Calculated properties

Cs2MgF4 [I4/mmm], at 2 GPa
functional: PBEsol
lattice constant a: 4.111 Å
length of lattice vector c: 14.29 Å
density: 5.034 g/cm³
average nearest-neighbor distance ⟨dNN⟩: 2.264 Å
⟨dNN⟩ (Mg site, 6-fold coordination): 2.027 Å

CuPt-ordered GaAlAs2 [No. 160], pressurized to 2 GPa
functional: r2SCAN
lattice constant a: 3.978 Å
length of lattice vector c: 19.48 Å
density: 4.601 g/cm³
average nearest-neighbor distance ⟨dNN⟩: 2.435 Å
minimum first-shell coordination distance d_min of Ga: 2.437 Å
maximum distance from Ga to its first-shell neighbors: 2.438 Å

CdHg3Se4 [No. 215]
functional: r2SCAN
lattice constant a: 6.180 Å
density: 7.247 g/cm³
average nearest-neighbor distance ⟨dNN⟩: 2.669 Å
minimum first-shell coordination distance d_min of Se: 2.662 Å
maximum distance from Se to its first-shell neighbors: 2.681 Å

InGa5Te5Se, sheet
functional: PBE
lattice constant a: 4.126 Å
lattice parameter b: 23.90 Å
average nearest-neighbor distance ⟨dNN⟩: 2.601 Å
thickness d from the bottommost to the topmost atom: 5.452 Å
minimum first-shell coordination distance d_min of Te: 2.683 Å
maximum distance from Te to its first-shell neighbors: 2.852 Å

La2AuCoSb4 [No. 115], under biaxial strain of +1.5% in the (001) plane
functional: LDA
lattice constant a: 4.405 Å
length of lattice vector c: 9.991 Å
density: 8.742 g/cm³
average nearest-neighbor distance ⟨dNN⟩: 2.935 Å
minimum first-shell coordination distance d_min of Sb: 2.686 Å
maximum distance from Sb to its first-shell neighbors: 3.348 Å

KNiAs3O9 [No. 188]
functional: PBE+U
lattice constant a: 7.018 Å
length of lattice vector c: 10.30 Å

Hf2Ti3N5 [No. 71], under biaxial strain of -1.5% in the (010) plane
functional: PBEsol
lattice constant a: 3.021 Å
lattice parameter b: 4.372 Å
length of lattice vector c: 15.07 Å
density: 9.523 g/cm³
average nearest-neighbor distance ⟨dNN⟩: 2.108 Å
minimum first-shell coordination distance d_min of Hf: 2.149 Å

MoReS2Se2 [No. 8], uniaxially strained by -1.6% along [010]
functional: PBE+D3(BJ)
lattice constant a: 25.59 Å
lattice parameter b: 3.120 Å
length of lattice vector c: 5.561 Å
density: 7.715 g/cm³
average nearest-neighbor distance ⟨dNN⟩: 2.425 Å
minimum first-shell coordination distance d_min of Mo: 2.388 Å